First-principles data

Crystal & Space group & System & Theory & Density of states within about 0.2 eV of the Fermi level [states/eV per atom] \\
\hline
Cr1 V5 W2 (100) surface & I4/mmm & 10.6 Å film & r2SCAN & 1.082 \\